Calculated properties

Within PET-OMat-S+D3(BJ) (machine-learned potential), ScAlP2 (P3m1) is found to have a bulk modulus of 73 GPa.